Calculated properties

* Ca2MgAu3Ga4 in P-4m2, #115: r²SCAN volume-specific absorption cross-section σ_abs/V of a small sphere in H₂O (400–700 nm) 27 μm²/μm³, volume-specific absorption cross-section σ_abs/V of a small sphere in H₂O (700–1350 nm) 4.9 μm²/μm³